First-principles data

| Compound | Symmetry | Case | Method | Ionization potential [eV] |
|---|---|---|---|---|
| (100)-oriented Hf₂N₂Se surface | Immm | film thickness 7.1 Å | MS2 | 4.20 |
| (100)-oriented Sr₂ScO₃F surface | P4/nmm | film thickness 4.0 Å | SOGGA | 4.65 |